When an O atom (neighbours Ga at 1.91 Å (which has 4 O), In at 2.08 Å (4 O), In at 2.16 Å (5 O), Zn at 2.25 Å (6 O); 2.68 Å from the defect) at an O vacancy (charge +1; the missing O was bonded to 2 In and 2 Ga; nearest metals In at 2.0 Å, Ga at 2.1 Å, Ga at 2.3 Å, In at 2.6 Å and Zn at 2.9 Å) in glassy InGaZnO4 is calculated with HSE06 on r²SCAN geometries (remark: not checked against measurements; a learned potential made the glass; it may ionize in a larger cell; this form is never the stable one in HSE06), the ¹⁷O isotropic hfcc is -65.0 MHz, the principal ¹⁷O HFCC (smallest in magnitude) is -56.9 MHz, the intermediate-magnitude principal value of the ¹⁷O hyperfine tensor is -57.7 MHz and the ¹⁷O hyperfine principal value (largest in magnitude) is -80.2 MHz.